Calculated properties

crystal, theory, remark, result
*CH2CHCO → *CHCHCO + *H over Ru(0001), harmonic transition-state theory on optB88-vdW//rev-vdW-DF2, the same calculation in rev-vdW-DF2 missed its lab check on barriers, "log10 k_f(200 °C) in s⁻¹ 11.5; log10 k_f(300 °C) in s⁻¹ 11.8; log10 k_f(400 °C) in s⁻¹ 12.0; log10 of the reverse rate constant in s⁻¹ at 300 °C, per site at unit coverages 8.1"
cyclo[CH2CH2CH2CH2CHCH]_ads → cyclo[CH2CH2CH2CHCHCH]_ads + H_ads at the molybdenum (321) surface, harmonic transition-state theory on rev-vdW-DF2, this method missed its lab check on barriers, "log10 k_f(200 °C) in s⁻¹ 10.8; log10 k_f(300 °C) in s⁻¹ 11.2; log10 k_f(400 °C) in s⁻¹ 11.6; log10 of the reverse rate constant in s⁻¹ at 300 °C, per site at unit coverages 3.7; log10 of the reaction probability per gas-surface collision at 300 °C 0.0"
the reaction Ni(CH3N(CH3)CH2C(CH3)O)* → Ni* + CH3N(CH3)CH2C(CH3)O* on Si-terminated NiSi2(111), harmonic transition-state theory on optB88-vdW//rev-vdW-DF2, the same calculation in rev-vdW-DF2 missed its lab check on barriers; the surface itself rearranges; an earlier saddle may be higher, "log10 k_f(200 °C) in s⁻¹ 7.4; log10 k_f(300 °C) in s⁻¹ 8.4; log10 k_f(400 °C) in s⁻¹ 9.1; log10 of the reverse rate constant in s⁻¹ at 300 °C, per site at unit coverages 9.6"
the reaction Si3H8* → SiH3SiH2SiH2* + H* on Sc/Si-terminated ScSi(010) (axes c < a < b), harmonic transition-state theory on optB88-vdW//rev-vdW-DF2, the same calculation in rev-vdW-DF2 missed its lab check on barriers; it probably has a faster way to split, log10 k_f(200 °C) in s⁻¹ 12.8; log10 k_f(300 °C) in s⁻¹ 12.9; log10 k_f(400 °C) in s⁻¹ 13.0; log10 of the reaction probability per gas-surface collision at 300 °C 0.0